Calculated properties

[r²SCAN on HSE06 geometries] w-aluminum nitride, silicon incorporated on the nitrogen sublattice, charge 0, spin 1/2, about C1 symmetry, nucleus: Si with 4 Al at 2.22 to 2.27 Å, part of the defect and with the most spin (remark: the isotropic part lacks core polarization): isotropic ²⁹Si hyperfine coupling a = -15.1 MHz, axial ²⁹Si hyperfine coupling b (A∥ = a + 2b) = -71.4 MHz
[DD-PBE0 on HSE06 geometries] 3C-SiC (F-43m), N on C's site next to a vacancy of Si, 3C polytype, charge 0, spin 3/2, about C3v symmetry, nucleus: Si with 4 C at 1.84 to 1.90 Å, 1.84 Å from the atom with the most spin, mean of 6 alike (remark: a state with opposed spins is lower; not HSE06's ground state; the isotropic part lacks core polarization): isotropic ²⁹Si hyperfine coupling a = 10.0 MHz, axial ²⁹Si hyperfine coupling b (A∥ = a + 2b) = 0.16 MHz
[DD-PBE0 on HSE06 geometries] diamond cubic Si (Fd-3m), Cu on Si's site, charge +1, spin 1, about C3v symmetry, nucleus: Si with 4 Si at 2.35 to 2.39 Å, 3.87 Å from the atom with the most spin, mean of 3 alike (remark: the ground state is unsure; the isotropic part lacks core polarization): isotropic ²⁹Si hyperfine coupling a = -2.77 MHz, axial ²⁹Si hyperfine coupling b (A∥ = a + 2b) = -1.31 MHz
[PBEsol on HSE06 geometries] β-Si3N4 (P63/m), vacancy of Si next to interstitial O, charge -3, spin 1/2, about Cs symmetry, nucleus: Si with 4 N at 1.72 to 1.75 Å, 2.47 Å from the atom with the most spin, mean of 2 alike (remark: the isotropic part lacks core polarization): isotropic ²⁹Si hyperfine coupling a = -2.85 MHz, axial ²⁹Si hyperfine coupling b (A∥ = a + 2b) = -2.71 MHz
[HSE06] quartz (silica) (P3₂21, trigonal), vacancy–carbon defect pair (V_Si–C_Si), charge -3, spin 1/2, about C1 symmetry, nucleus: Si with 4 O at 1.60 to 1.64 Å, 1.6 Å from the atom with the most spin (remark: HSE06, which gave the structure, may spread the hole too far; the isotropic part lacks core polarization): isotropic ²⁹Si hyperfine coupling a = 33.1 MHz, axial ²⁹Si hyperfine coupling b (A∥ = a + 2b) = -2.29 MHz
[HSE06] ZrSiO₄ (zirconium silicate) (I4₁/amd, tetragonal), zirconium vacancy, charge +1, spin 1/2, about C1 symmetry, nucleus: Si with 4 O at 1.62 to 1.63 Å, 3.47 Å from the atom with the most spin (remark: the state is in doubt; the isotropic part lacks core polarization): isotropic ²⁹Si hyperfine coupling a = 0.93 MHz, axial ²⁹Si hyperfine coupling b (A∥ = a + 2b) = -0.38 MHz
[r²SCAN on HSE06 geometries] Si2N2O (Cmc21), vacancy of Si, charge +1, spin 1/2, about C1 symmetry, nucleus: Si with 1 O at 1.64 Å and 3 N at 1.70 to 1.72 Å, 1.64 Å from the atom with the most spin (remark: the state is in doubt; the isotropic part lacks core polarization): isotropic ²⁹Si hyperfine coupling a = 40.6 MHz, axial ²⁹Si hyperfine coupling b (A∥ = a + 2b) = -0.85 MHz
[r²SCAN on HSE06 geometries] zinc-blende SiGe (F-43m), vacancy of Ge next to interstitial F, an ordered alloy, charge -2, spin 1/2, about Cs symmetry, nucleus: Si with 4 Ge at 2.39 to 2.41 Å, 2.39 Å from the atom with the most spin, mean of 2 alike (remark: the isotropic part lacks core polarization): isotropic ²⁹Si hyperfine coupling a = -9.40 MHz, axial ²⁹Si hyperfine coupling b (A∥ = a + 2b) = -2.27 MHz